Calculations on a B–Fe defect pair (B_Ga–Fe_Ga) in wurtzite gallium nitride (charge -1, spin 2, about C1 symmetry, nucleus: Ga with 4 N at 1.90 to 2.01 Å, 3.09 Å from the atom with the most spin) with DD-PBE0 on HSE06 geometries yield an e²qQ/h for ⁶⁹Ga of -17.1 MHz and a N↑ − N↓ in the atom's Voronoi cell of 0.008 electrons.

With DD-PBE0 on HSE06 geometries, we obtain for a Zn–H defect pair (Zn_Ga–H_i) in beta-gallium(III) oxide (charge +1, spin 1/2, on the Ga site with 4 O at a mean 1.84 Å, about C1 symmetry, nucleus: Ga with 4 O at 1.82 to 1.87 Å, 3.25 Å from the atom with the most spin) an e²qQ/h for ⁶⁹Ga of 19.9 MHz and a N↑ − N↓ in the atom's Voronoi cell of -0.003 electrons.